Computed values

Formula; System; Method; Remark; Result
one Sn atom filling a single Si vacancy 2.6 Å beneath the Si/Ti-terminated (0001) facet of Ti5Si3; -; r2SCAN+rVV10 on rescaled rev-vdW-DF2 geometries; "the same calculation in rev-vdW-DF2 missed its lab check on pure metals; the slab may have a lower magnetic state"; "E_sub (Sn replacing Si, solid α-Sn and solid Si references) 1.45 eV; seg. energy (ref. like site at depth 5.1 Å, negative favors this site) -0.04 eV"
substitutional Sn at the Mo site 2.3 Å below the Mo/Si-terminated (110) surface of tetragonal MoSi2; -; RPBE on rescaled rev-vdW-DF2 geometries; the same calculation in rev-vdW-DF2 missed its lab check on pure metals; "E_sub (Sn replacing Mo, solid α-Sn and solid Mo references) 4.63 eV; seg. energy (ref. like site at depth 4.6 Å, negative favors this site) -1.00 eV"
single Pd-for-Ti substitution 1.0 Å deep in the Si-terminated C49-TiSi2(021) slab; axes a < c < b; r2SCAN+rVV10 on rescaled rev-vdW-DF2 geometries; "the same calculation in rev-vdW-DF2 missed its lab check on pure metals; the real surface would probably be partly covered by its own adatoms"; "formation energy of substitutional Pd on the Ti site (referenced to the elemental solids) 1.26 eV; seg. energy (ref. like site at depth 4.5 Å, negative favors this site) -1.41 eV"
Zr_Si defect in the topmost plane of the Si-terminated (011) surface of PtSi; axes b < a < c; BEEF-vdW on rescaled rev-vdW-DF2 geometries; the same calculation in rev-vdW-DF2 missed its lab check on pure metals; "formation energy of substitutional Zr on the Si site (referenced to the elemental solids) 0.19 eV; seg. energy (ref. like site at depth 5.1 Å, negative favors this site) -0.14 eV"
Br in place of one Ti atom 3.1 Å below the Si/Ti-terminated TiSi(210) surface; axes b < c < a, Br relaxes off the site; rev-vdW-DF2; this method missed its lab check on pure metals; "reaction energy for substituting Br for Ti, consuming HBr(g) and yielding ½ H2(g) and Ti(s) 4.44 eV; seg. energy (ref. like site at depth 5.1 Å, negative favors this site) -1.18 eV"